| crystal | symmetry | case | functional | result | measured |
|---|---|---|---|---|---|
| Fe6CoGe | R-3m | - | r2SCAN | unit-cell parameter a 4.055 angstrom; c lattice constant 19.95 angstrom | - |
| ordered K₀.₅Li₀.₅Br | Cmcm | - | PBEsol | unit-cell parameter a 4.252 angstrom; lattice constant b 14.48 angstrom; c lattice constant 7.495 angstrom | - |
| Nb₅Fe | P4/mmm | - | r2SCAN | unit-cell parameter a 3.236 angstrom; c lattice constant 9.688 angstrom; ρ 8.520 g/cm³; nearest-neighbor distance averaged over all atoms 2.779 angstrom; average distance between Fe and its 8 nearest neighbours 2.732 angstrom | - |
| Nb₂WSi₃C₆ | P3m1 | - | r2SCAN | unit-cell parameter a 3.185 angstrom; c lattice constant 16.39 angstrom | - |
| Nb5Si3 | Fmmm | Ta substituting for Nb (11-fold site), 1 in 20 | r2SCAN | unit-cell parameter a 9.307 angstrom; lattice constant b 9.310 angstrom; c lattice constant 11.88 angstrom; average nearest-neighbor distance at the 11-coordinate dopant site 2.893 angstrom; change in average atomic volume -0.106 % | - |
| HfTaSnS₆ | P3m1 | I_{S} (site 3 of 6), 1 in 24 | r2SCAN+D3(BJ) | unit-cell parameter a 3.570 angstrom; c lattice constant 18.10 angstrom; average nearest-neighbor distance at the 3-coordinate dopant site 2.976 angstrom; change in average atomic volume 3.127 % | - |
| RbNaPtAs2 | Cmcm | - | r2SCAN | unit-cell parameter a 6.629 angstrom; lattice constant b 12.62 angstrom; c lattice constant 6.193 angstrom | - |
| SnPt₂S₂Se₄ | P3m1 | - | r2SCAN+D3(BJ) | unit-cell parameter a 3.698 angstrom; c lattice constant 16.60 angstrom | - |
| La₂Zn₃Al₆ | P31m | Lu_{La}, 1 in 6 | r2SCAN | unit-cell parameter a 7.745 angstrom; c lattice constant 4.204 angstrom; average nearest-neighbor distance at the 15-coordinate dopant site 3.278 angstrom; change in average atomic volume -1.646 % | - |
| CaNb2O6 | P-31m | - | r2SCAN | unit-cell parameter a 5.280 angstrom; c lattice constant 4.959 angstrom; ρ 4.465 g/cm³; nearest-neighbor distance averaged over all atoms 2.034 angstrom; average distance between Ca and its 6 nearest neighbours 2.405 angstrom | CaNb2O6 (Pbcn): density 4.72 g/cm³ |
| ordered In₀.₇₅Al₀.₂₅As₀.₂₅Sb₀.₇₅ | Amm2 | Zn_{Al}, 1 in 4 | r2SCAN | unit-cell parameter a 4.487 angstrom; lattice constant b 8.921 angstrom; c lattice constant 12.73 angstrom; average nearest-neighbor distance at the 4-coordinate dopant site 2.636 angstrom; change in average atomic volume -0.399 % | - |
| DyRu₃B₂ | P6/mmm | - | PBEsol | unit-cell parameter a 5.446 angstrom; c lattice constant 2.981 angstrom | a = 5.485 Å (hexagonal CeCo3B2 type) |
| Ta₅Cu₄Ge₄ | I4/m | - | r2SCAN | unit-cell parameter a 10.25 angstrom; c lattice constant 3.666 angstrom; ρ 12.50 g/cm³; nearest-neighbor distance averaged over all atoms 2.473 angstrom; shortest nearest-neighbor distance 2.373 angstrom | - |
| Hg₃STe₂ | C2 | Se_{S}, 11.1% Se | HSE06 | unit-cell parameter a 7.875 angstrom; lattice constant b 4.822 angstrom; c lattice constant 10.18 angstrom; average nearest-neighbor distance at the 2-coordinate dopant site 2.491 angstrom; change in average atomic volume 0.452 % | - |
| B20 RuGe | P213 | Be substituting for Ru, 12.5% Be | r2SCAN | unit-cell parameter a 4.832 angstrom; average nearest-neighbor distance at the 13-coordinate dopant site 2.738 angstrom; change in average atomic volume -1.385 % | - |
| LaTiO₃ | R3̄c | Cl_{O}, 1 in 18 | r2SCAN | unit-cell parameter a 5.673 angstrom; c lattice constant 13.73 angstrom; average nearest-neighbor distance at the 2-coordinate dopant site 2.445 angstrom; change in average atomic volume 4.408 % | - |